Simulation summary

According to OFR2, RuNi3Al4 (space group P4/mmm) has a formation energy of -0.7 eV/atom.
According to HSE06, ordered Mg₀.₇₅Zn₀.₂₅Se₀.₂₅Te₀.₇₅ (space group Cm) has a computed band-gap energy of 2.5 eV.
According to HSE12, Ta3Ga2B2 (space group Immm) (remark: doubtful: the cell and its end members may not have kept one structure) has a ΔH_mix relative to Ta₃B₄ (Immm) and Ta₃Ga₄ (Immm) of 225.2 meV per atom.
At the HSE06 level, ordered LiGaSe₀.₅S₁.₅ (space group C2) (remark: doubtful: it includes the strain energy of another functional's geometry) shows a ΔH_mix relative to LiGaS₂ (I-42d) and LiGaSe₂ (I-42d) of 3.733 meV per atom.
According to HSE12, CuLu₃O₆ (space group P-1) has a computed lowest direct bandgap of 3.037 eV.
According to N12, BC₄CuN₄ (space group P-43m) (biaxially strained by +1.2% in the (111) plane) has a ΔE vs. the undeformed cell of 0.859 meV per atom and an average in-plane stress (tensile positive) of 0.899 GPa.
According to PET-OMAD-S (machine-learned potential), ordered Sc₀.₂₅Al₀.₇₅N (space group Amm2) has a cell volume per atom of 11 Å3/atom.
According to LAK, Al₂AuZr (space group P4/mmm) (constrained to the ZrAuGa₂ lattice) has an electronic density of states near the Fermi level (within about 0.2 eV) of 0.389 states/eV per atom and an average Fermi velocity of 6.377 10⁵ m/s.
At the v2-sregTM level, CuFe₂Pd₄Pt (space group Cmmm) (12 GPa) shows an electronic density of states near the Fermi level (within about 0.2 eV) of 0.586 states/eV per atom, a spin polarization ratio near the Fermi energy of -38.22 % and a largest single-site spin moment (m_max) of 3.224 Bohr magnetons.
At the revTPSS level, Fr₂H₃Rb (space group I4/mmm) (biaxially strained by -2% in the (100) plane) shows a ΔE vs. the undeformed cell of 1.936 meV per atom and an average in-plane stress (tensile positive) of -0.462 GPa.
At the r2SCAN level, Ca6HfO8 (space group Fm-3m) (remark: without LO-TO splitting) shows a highest phonon wavenumber at q = 0 (without LO–TO splitting) of 618 1/cm.
At the PBEsol level, Co₂Si₃W (space group P-4m2) (remark: without LO-TO splitting) shows a highest phonon wavenumber at q = 0 (without LO–TO splitting) of 408 1/cm.
At the r2SCAN+D3(BJ) level, ordered Ti₀.₅Zr₀.₅SSe (space group P-3m1) (6 GPa) shows a lowest zone-center optical phonon frequency (negative if imaginary) of 50.12 1/cm.
At the HSE06 level, Cd2Fe3Si (space group R-3m) (+1.6% biaxial strain in the (0001) plane) shows a computed band-gap energy of 0.0 eV.
According to PBEsol, AsTi (space group P6₃/mmc) (2.5 GPa) has a phonon-induced electrical resistivity parallel to the basal plane at 300 K of 28.55 μΩ cm, a c-axis electron-phonon resistivity at 300 K of 33.57 μΩ cm, an electron-phonon mass enhancement parameter λ of 0.162 and an electron mean free path at 300 K of 8.641 nm.
According to r2SCAN, Nb2RuNiSn2 (space group I-42d) has an orientationally averaged effective hole mass (harmonic average) of 0.453 mₑ.
At the HSE06 level, Au₃BiSb₂Sn₆ (space group C2/m) (+0.75% [001] uniaxial strain) shows a cell volume per atom of 26 Å3/atom.
According to HSE12, NaLi2Sb (space group Fm-3m) has a lowest zone-center optical phonon frequency (negative if imaginary) of 142.5 1/cm.
At the optPBE-vdW level, MoRhTa₆ (space group Cmmm) shows a cell volume per atom of 17 Å3/atom.
According to LDA, Al₂NP (space group R3m) has a lowest zone-center optical phonon frequency (negative if imaginary) of 151.5 1/cm.
According to r2SCAN+D3(BJ), Zr2SSeTe2 (space group P3m1) has an electronic density of states near the Fermi level (within about 0.2 eV) of 0.380 states/eV per atom.
At the PBEsol level, AlC₂CsO₃S₃ (space group P1) (remark: doubtful) shows an orientationally averaged effective hole mass (harmonic average) of 1.158 mₑ.
According to HSE06, CoB (space group Cmcm) (+1.12% shear strain between [010] and [100]) has a computed band-gap energy of 0.0 eV. Experimentally, unstrained CoB (Pnma) has a band gap of 0 eV (a metal, no gap).
According to r2SCAN, AuNb₄ (space group I4/m) has a ρ of 10.54 g/cm3, an average nearest-neighbour interatomic distance of 2.840 Å, a lattice constant a of 7.186 Å, a unit-cell edge length c of 3.469 Å and a mean bond length between the Nb site and its 14 nearest neighbours of 3.045 Å.
According to LDA, AgAuCdGeTe₄ (space group I-4) has a formation energy of -0.1 eV/atom.
At the LAK level, Mo₃Ru (space group Pm-3n) shows an electronic density of states near the Fermi level (within about 0.2 eV) of 1.099 states/eV per atom.
At the TPSS level, AgAlO₄Si (space group I-4) (remark: doubtful: it includes the strain energy of another functional's geometry) shows a formation energy of -2.3 eV/atom.
According to LDA, RuGe (space group Pm-3m) (remark: without LO-TO splitting) has a highest phonon wavenumber at q = 0 (without LO–TO splitting) of 171 1/cm.
According to MS0, PbCaF4 (space group I41/amd) has a computed band-gap energy of 5.0 eV.
At the vdW-DF2 level, ordered SnS₀.₂Se₀.₄Te₀.₄ (space group R3m) shows a cell volume per atom of 34 Å3/atom.
According to M08-SO, CsRbS (space group P4₂/mmc) has a computed band-gap energy of 3.6 eV.
At the r2SCAN level, GaPt₂SrTi (space group I-4m2) shows a formation energy of -0.9 eV/atom.